{"compound": "gas-phase dissociation Si(NH2)(OMe)3⁺ → Si(OMe)3⁺ + NH2", "method": "ωB97M-V//ωB97X-D3(BJ)", "remark": "not checked against measurements", "fragmentation energy at 0 K [eV]": 1.95}
{"compound": "cubic BAs", "system": "interstitial phosphorus diffusion, path: the lowest for long-range travel, charge -1", "method": "DFT (PBEsol)", "remark": "not checked against measurements", "diffusion energy barrier [eV]": 1.40, "migration volume ΔVm = ∂Em/∂P [Å3]": 0.9, "lowest slope of migration energy vs. tensile biaxial strain in the (001) plane among hop orientations [meV/%]": -32, "strain derivative of the migration barrier for biaxial strain in the (001) plane (tensile positive), maximum over orientations [meV/%]": -1, "lowest (signed) strain coefficient of the migration energy among orientations, under uniaxial tension along [110] [meV/%]": -128, "largest (most positive) strain coefficient of the migration energy among orientations, under uniaxial tension along [110] [meV/%]": 97}
{"compound": "the reaction Cu(dmap)2* → Cu(dmap)* + dmap* on Al-terminated θ-CuAl2(001) precovered with 1.6 dmap per nm²", "system": "1.83 nm² cell, dmap: 1-dimethylamino-2-propoxide", "method": "harmonic transition-state theory on optB88-vdW//rev-vdW-DF2", "remark": "the same calculation in rev-vdW-DF2 missed its lab check on clean surfaces' barriers; the surface itself rearranges; the layer rearranges into a higher form than its reference, and a lower one may exist; the barrier may be far too high, as the top wasn't joined to the reactant; no saddle, as the path falls straight to the products; may be too fast, as any rise to the separated fragments isn't counted", "log10 of the reactive sticking coefficient at 300 °C, neglecting site blocking by the layer": 0.0}
{"compound": "gaseous SiMe2(OtBu)", "system": "name: (tert-butoxo)dimethylsilicon", "method": "B2GP-PLYP-D3(BJ)//ωB97X-D3(BJ)", "remark": "not checked against measurements", "vertical IP [eV]": 6.96, "adiabatic IE [eV]": 5.68, "vertical EA [eV]": 0.26, "adiabatic electron affinity (EA_a) [eV]": 0.87, "VDE (anion) [eV]": 1.47}
{"compound": "bare NiAl(110)", "system": "surface Al atom (bonded to 6 Ni and 3 Al, and to F and S of the adsorbate; 0.1 Å above the adsorbate-free surface's top heavy atom) beside reacted SF4 (split into S (on Al and Ni), 2 × F (on Al and Ni) and 2 × F (on Al)), coverage 1.08 per nm²", "method": "RPBE ΔSCF on r²SCAN+rVV10 geometries", "remark": "its lab check passed, but had no case like this; its calibration, in a metal, may not carry over; other products may be lower", "EB(Al 2p3/2) (EF = 0, calibrated to one experimental line) [eV]": 73.32}
{"compound": "monoclinic As₂Se₃", "system": "point defect Al_{As}, on the 4e site with 3 Se neighbours at a mean 2.42 Å, with the pure elements as reservoirs", "method": "rev-vdW-DF2 with HSE06 band edges", "remark": "not checked against measurements", "E_form (EF at midgap) [eV]": -1.19, "energetically most favorable charge state, Fermi level halfway between VBM and CBM [e]": 0.00}
{"compound": "amorphous InGaZnO₄ quenched at 270 K/ps", "system": "O atom (bonded to 1 In and 2 Ga at 1.84 to 2.13 Å), defect-free, quenched sample 3", "method": "r²SCAN with semicore states", "remark": "such values missed their lab check; a learned potential made the glass", "¹⁷O quadrupolar coupling constant C_Q [MHz]": 5.83}
{"compound": "gas-phase reaction TaEt5 + H2S → TaEt4(SH) + C2H6", "method": "PBE0-D3(BJ)", "transition-state imaginary wavenumber (magnitude) [1/cm]": 213, "breaking S-H bond length in the transition state [Å]": 1.456, "breaking Ta-C bond length in the transition state [Å]": 2.335, "length of the incipient C-H bond at the first-order saddle point [Å]": 1.724, "length of the incipient Ta-S bond at the first-order saddle point [Å]": 2.860}
{"compound": "Si", "space_group": "Fd-3m", "system": "In on Si's site at the Lomer edge dislocation, Burgers vector 1/2⟨110⟩, line along ⟨110⟩, glide plane (001), core structure: 5/7 ring, one defect per 15.4 Å of line", "method": "DFT (r2SCAN)", "remark": "this method missed its lab check; the crystal between the cell's cores is strongly sheared", "Eb to the dislocation (Eb > 0 attractive), EF − E_VBM = 0.21 eV [eV]": 1.50, "Eb to the dislocation (Eb > 0 attractive), EF − E_VBM = 0.54 eV [eV]": 1.50}
{"compound": "β-Si3N4(0001) with 6.0 NH2 and 6.0 NH per nm²", "system": "reaction N-SiH2(NEt2)* + H → N-SiH(NEt2)* + H2 (hydrogen abstraction by a radical; following N-H* + SiH2(NEt2)2 → N-SiH2(NEt2)* + HNEt2; the grafted Si is bonded to one NH of the surface), 1.50 nm² cell", "method": "r²SCAN+rVV10", "shift in the cell's dipole toward the vacuum after the step and purge of any gaseous product, referenced to the pre-step surface [e Å]": 0.00}
{"compound": "orthorhombic Hf1 O2", "space_group": "Pca2₁, no. 29", "system": "Oᵢ-Oᵢ complex, in its lowest form at each charge", "method": "hybrid DFT (HSE06)", "remark": "not checked against measurements", "lowest principal elastic dipole moment at charge 0 (positive sign: defect expands the lattice) [eV]": 12.7, "intermediate principal elastic dipole component, charge 0 (sign convention: positive = expansive) [eV]": 13.2, "elastic dipole tensor, max. principal value (q = 0, > 0 for expansion) [eV]": 27.2}
{"compound": "Ga-Zn-O in the amorphous phase (Ga:Zn at. ratio 1:2)", "system": "O atom (bonded to 1 Ga and 3 Zn; 2.92 Å from the defect) at an O vacancy (charge 0; the missing O was bonded to 2 Ga and 1 Zn; nearest metals Ga at 1.6 Å, Ga at 1.6 Å, Zn at 2.9 Å, Zn at 3.4 Å and Zn at 3.4 Å)", "method": "DFT (r2SCAN)", "remark": "not checked against measurements; a learned potential made the glass; includes a lasting rearrangement of the glass; with the core hole its sign may differ", "initial-state oxygen 1s core-electron binding energy minus its mean value in the film without defects [eV]": 0.26, "initial-state ΔBE(O 1s) vs. the same atom without the defect [eV]": -0.42}
{"compound": "the gas-phase dissociative electron attachment e⁻ + HfH(NMe2)2 → Hf(NMe2)2 + H⁻", "method": "r²SCAN-D4//ωB97X-D3(BJ)", "remark": "not checked against measurements", "thermochemical threshold at 0 K [eV]": 2.65}
{"compound": "gaseous SiH2(NEt2)", "system": "name: (diethylamido)dihydridosilicon", "method": "CCSD(T)//ωB97X-D3(BJ)", "remark": "not checked against measurements", "vertical IP [eV]": 6.78, "adiabatic IE [eV]": 6.08, "vertical EA [eV]": 0.37, "adiabatic electron affinity (EA_a) [eV]": 1.14, "VDE (anion) [eV]": 1.94}
{"compound": "amorphous indium gallium zinc oxide (In:Ga:Zn = 4:1:1 in atomic ratio) with interstitial chlorine", "system": "at a site where it rests at charge -1 as a chloride ion, with Cl bonded to Ga at 2.57 Å, Zn at 2.72 Å, Zn at 2.82 Å, In at 2.82 Å, Fermi level at the conduction band minimum, against ½Cl2", "method": "DD-PBE0", "remark": "a learned potential made the glass; not checked against measurements; one site in one model", "formation energy at charge -1 [eV]": -0.93}
{"compound": "gas-phase reaction Ru(cyclo[CHCHCHCHN])(EtCp) + C6H5OH → Ru(OC6H5)(EtCp) + cyclo[CHCHCHCHNH]", "system": "second reactant: a molecular model of a phenolic hydroxyl; surface modeled: an oxidised carbon mask, or a resist", "method": "ωB97M-V//ωB97X-D3(BJ)", "remark": "not checked against measurements; the saddle lies below the separated products", "activation enthalpy ΔH‡ at 298 K for the singlet pathway from isolated reactants [kJ/mol]": 90.6}
{"compound": "orthorhombic Ge1 Lu1 Pt1", "space_group": "Pnma, no. 62", "system": "r2SCAN structure, axes b < a < c", "method": "DFT (r2SCAN)", "ballistic conductance per unit area across the (111) plane [×10¹⁵ S/m²]": 0.482}
{"compound": "sapphire (Al₂O₃)", "system": "point defect Fe_{Al}, charge -1, spin 2, about C1 symmetry, nucleus: O with 3 Al at 1.81 to 1.93 Å and 1 Fe at 2.14 Å, 2.14 Å from the atom with the most spin, mean of 3 alike", "method": "r²SCAN on HSE06 geometries", "¹⁷O CQ [MHz]": 2.37, "net spin within the atom's Voronoi cell [electrons]": 0.052}
{"compound": "bilayer of α-In2Se3-type Ga2Se3 (fourfold side down) in AbBcA CaAbC stacking", "system": "sites lettered from the bottom, anions in capitals", "method": "HSE06-D3(BJ) on r²SCAN+rVV10 geometries", "remark": "not checked against measurements", "potential step (top vacuum minus bottom vacuum) [mV]": -2617.4}
{"compound": "single interstitial Ge atom in a-W₂N", "system": "relaxed from the largest voids, mean over sites", "method": "DFT (r2SCAN)", "remark": "this method missed its lab check; a learned potential made the glass; the glass settled further at some sites; single hops understate the barrier to diffusion", "migration barrier of the lowest-energy single hop, relative to its starting site [eV]": 1.81, "E_sol(TS) of the lowest-barrier hop, ref. bulk Ge [eV]": 2.54}
{"compound": "m-ZrO₂(1̄11) fluorinated to 18.0 F per nm²", "system": "reaction Zr(Me2amd)* + F* + H(Me2amd)(g) → Zr(Me2amd)2* + HF(g) (Me2amd = N,N'-dimethylacetamidinate) at a top Zr atom (originally bonded to already come out onto the surface, 6.4 Å from its site, and has 6 F), in a rebuilt form of the surface, 1.33 nm² cell", "method": "ωB97M-V//r²SCAN+rVV10", "remark": "not checked against measurements; includes a rearrangement of the surface; the surface has many rebuilt forms, and lower ones may exist; the surface is metastable, as it has a lower form", "ΔE_rxn for the ligand-uptake step [eV]": -0.28}
{"compound": "second transition state in the aqueous cleavage of the Si-N bond of Si(NH2)2F-NHSiH3 (a cluster model of silicon nitride) by HF with HCl", "system": "3 further explicit waters, etchant at 1 mol/L, its parts already together, associative path; at this point: H transfer", "method": "ωB97M-V/SMD//B3LYP-D4", "Si(central)–N(leaving) Wiberg index": 0.62, "partial charge on the central Si from IAO population analysis [e]": 1.86, "IAO charge on the leaving N [e]": -1.08}
{"compound": "wurtzite AlN", "space_group": "P6₃mc, no. 186", "system": "V_{Al}-Hᵢ complex, in its lowest form at each charge", "method": "DFT (r2SCAN)", "remark": "not checked against measurements", "relaxation volume for q = -2, EF at the VBM [Å3]": 4.2, "charge-state -2 relaxation volume, Fermi level pinned to the conduction band edge [Å3]": -9.3, "formation energy shift per percent of tensile biaxial (001) strain, q = -2, at EF = EV [meV/%]": -312, "dE_f/dε for uniaxial stress ∥ [100] (ε > 0 in tension, q = -2, EF = E_VBM, min. over orientations) [meV/%]": -120, "max. dE_f/dε over orientations (uniaxial stress ∥ [100], tensile ε > 0, q = -2, EF = E_VBM) [meV/%]": -107}
{"compound": "CH₃CH₂O/Ir(111)", "method": "rev-vdW-DF2", "closest O(ads)–Ir(surf) contact [Å]": 2.17, "d_C–H of the adsorbed species [Å]": 1.10, "adsorbate C–C bond length [Å]": 1.51, "d_C–O of the adsorbed species [Å]": 1.46}
{"compound": "CoSi", "space_group": "P213", "system": "interstitial Si, having pushed one Co off its site", "method": "r²SCAN + dilute-defect thermodynamics", "remark": "not checked against measurements; may not be converged with the cell's size", "effective defect formation energy in the stoichiometric compound at low temperature [eV]": 6.52}
{"compound": "cubic Ru1 Si1", "space_group": "Pm3̄m, no. 221", "system": "point defect Al_{Ru}", "method": "RPBE", "remark": "not checked against measurements", "formation energy relative to the most stable Al site in the extreme Ru-rich limit, where a native defect has zero formation energy [eV]": 3.28, "formation energy relative to the most stable Al site in the extreme Si-rich limit, where a native defect has zero formation energy [eV]": 0.79, "formation energy above that of the most favorable Al site, for chemical potentials at the middle of their allowed range [eV]": 2.03}
{"compound": "wurtzite Al₀.₇₅Sc₀.₂₅N doped with 12.5% Gd on the cation sites", "system": "stress-free, one quasi-random Al30Sc12Gd6N48 cell, lowest unconstrained path found for polarization reversal in 48 formula units", "method": "DFT (r2SCAN)", "remark": "not checked against measurements", "switching barrier Eb [meV per formula unit]": 46.0}
{"compound": "monoclinic Al13 Os4", "space_group": "C2/m, no. 12", "system": "r2SCAN structure, axes b < c < a", "method": "PBEsol + Boltzmann transport with a constant mean free path", "remark": "the same calculation in r2SCAN missed its lab check; so anisotropic that a polycrystal's value can lie far from the mean", "apparent charge-carrier density from the modulus of the mean Hall constant at 295 K [×10²² cm⁻³]": 0.754, "ratio of Hall mobility to mean free path (in nm) at 295 K [cm² V⁻¹ s⁻¹]": 3.42}
{"compound": "ZrO₂ in the tetragonal P42/nmc structure with Sr replacing 6.25% of the cations, charge-balanced by vacancies on 3.12% of the O sites", "system": "stress-free, one quasi-random Zr30Sr2O62 cell", "method": "hybrid DFT (HSE06)", "remark": "not checked against measurements", "shortest pseudocubic lattice parameter [Å]": 5.106, "intermediate pseudocubic lattice constant [Å]": 5.121, "maximum pseudocubic lattice parameter [Å]": 5.177}
{"compound": "S adsorbed on clean Al(110), coverage 4.4 nm⁻²", "system": "reaction H2S(g) → S(surface) + H2(g), 0.90 nm² cell", "method": "rev-vdW-DF2//r²SCAN+rVV10", "remark": "r2SCAN+rVV10 missed its lab check; a rebuilt layer, which a real surface needn't reach", "coverage-averaged reaction energy, 0 → this coverage [eV]": -1.82}
{"compound": "monoclinic Al7 N8 Sc1", "space_group": "Cm, no. 8", "system": "point defect Cr_{Sc}, an ordered alloy", "method": "DFT (r2SCAN)", "number of singly occupied orbitals in the +3 charge state": 0.0, "number of singly occupied orbitals in the +2 charge state": 1, "number of singly occupied orbitals in the +1 charge state": 2, "number of singly occupied orbitals in the 0 charge state": 3, "number of singly occupied orbitals in the -1 charge state": 4, "number of singly occupied orbitals in the -2 charge state": 5}
{"compound": "dissociation of Zn(acac)* into Zn* and acac* on Ni(111)", "system": "acac: acetylacetonate", "method": "RPBE//rev-vdW-DF2", "remark": "this method puts whole depositions too far uphill", "reaction energy E_rxn, non-interacting separate adsorbates [eV]": 1.12}